Compound & Symmetry & System & experiment & Method & Remark & Theoretical energy band gap [eV] \\
\hline
TiGaSi & Cmcm & at 6 GPa & - & HSE06 & - & 0.0 \\
Nb$_{2}$WTiSi$_{4}$ & Pmm2 & - & - & HSE12 & - & 0.0 \\
GaIn$_{2}$BP$_{4}$ & Pm & - & - & HSE06 & - & 1.1 \\
ordered Cd$_{0.6}$Hg$_{0.4}$Se & I-4m2 & - & - & PBEsol0+SOC & - & 1.1 \\
Ta$_{3}$W$_{5}$ & Cmmm & - & - & PBEsol & - & 0.0 \\
Ba$_{2}$Zn$_{2}$AsSbF$_{2}$ & P4mm & -0.5% uniaxial strain along [100] & - & LDA & - & 0.0 \\
CdInAsS & R3m & on the lattice of CdInPS & - & HSE06 & - & 0.8 \\
zinc-blende MgSe & - & -0.8% biaxial strain in the (001) plane & unstrained MgSe (zinc blende, F-43m): band gap 4.05 eV (300 K) & SOGGA11 & doubtful: the cells may be in different spin or electronic states, so their differences needn't come from the stated change & 3.0 \\
VGa & Cmmm & - & VGa (phase not stated): band gap 0 eV (a metal, no gap) & HSE06 & - & 0.0 \\
Nb3TiC2N2 & Pmm2 & on the lattice of Nb3VC2N2 & - & PBEsol & - & 0.0 \\
SrMg$_{2}$Al$_{2}$ & I4/mmm & - & - & HISS & - & 0.0 \\
LaYRu$_{4}$ & F-43m & - & - & mBEEF & - & 0.0 \\